First-principles data

formula & space group & system & experiment & theory & result \\
\hline
Pb2Sn4BeCdTe8 & Fmmm, #69 & - & - & DFT-PBEsol & formation energy -0.2 eV per atom \\
BiTe & Fm-3m & - & - & DFT-r2SCAN & density of states within about 0.2 eV of the Fermi level 0.747 states/eV per atom; mean Fermi velocity 12.62 10⁵ m/s \\
cotunnite hafnium oxide & Pnma, #62 & +1% uniaxial strain along [010] & unstrained HfO2 (monoclinic, P21/c): band gap = 5.7 eV & DFT-HSE06 & calculated band gap 5.1 eV \\
Mg2SrUO6 & R-3 & - & - & PBEsol+U+D4 & elastic constant C33 236.1 GPa; elastic constant C44 44.84 GPa; Poisson's ratio (Hill average) 0.308; longitudinal speed of sound in a polycrystal 5.930 km/s; transverse speed of sound in a polycrystal 3.121 km/s; elastic Debye temperature 434.1 K \\
wurtzite magnesium sulfide & P63mc, #186 & started as wurtzite & MgS (Fm-3m): refractive index = 2.271 (at 589 nm, 298 K); MgS (rock-salt, Fm-3m): electronic permittivity = 5.11 & DFT-PBEsol & lowest optical phonon at the zone centre (negative if imaginary) 85.30 cm⁻¹; mean electronic relative permittivity 4.113; long-wavelength refractive index (mean over directions) 2.028; birefringence (extraordinary less ordinary index) 0.029 \\
Cd4S2SeTe & Pmm2, #25 & - & - & DFT-PBEsol & energy relative to the P-4m2 order -3.115 meV/atom \\
C12H10Cl2ZnN2O4 & P-1, #2 & - & - & rVV10 & calculated band gap 2.2 eV \\
Ra2LaOsO6 & Fm-3m & +3% biaxial strain in the (001) plane, other dimensions held & - & DFT-PBEsol & reflectance at 589 nm 21.02 %; refractive index at 589 nm 2.692; extinction coefficient at 589 nm 0.048; refractive index at 193 nm 2.425; extinction coefficient at 193 nm 1.607 \\
ruthenium cobalt nickel silicide RuCoNi2Si8 & R-3m, #166 & at 12 GPa & - & HISS & calculated band gap 0.0 eV \\
Ba4Al intermetallic & I4/m, #87 & - & - & DFT-PBEsol & elastic constant C33 30.28 GPa; elastic constant C44 11.79 GPa; Poisson's ratio (Hill average) 0.216 \\
CoAl2SO8 & Cmmm & +1.6% biaxial strain in the (001) plane, other dimensions held & - & DFT-PBEsol & density of states within about 0.4 eV of the Fermi level 0.258 states/eV per atom; spin polarisation near the Fermi level -58.18 %; largest spin moment on one atom 0.668 μB; mean in-plane stress, positive in tension 6.865 GPa \\
GeSb2Se2Te2 & R-3m, #166 & - & - & DFT-r2SCAN & lattice constant a 4.155 Å; lattice constant c 37.70 Å; density 6.446 g/cm³; mean distance to the nearest neighbour 2.893 Å; shortest distance from Se to its first shell of neighbours 2.881 Å; longest distance from Se to its first shell of neighbours 3.183 Å \\